First-principles data

According to r2SCAN, MgN₂O₆ [Pa-3] has an isochoric specific heat at 298 K of 0.914 J/(g K).

According to r2SCAN+U, Co₂O₅P [C2/c] has an isochoric specific heat at 298 K of 0.603 J/(g K).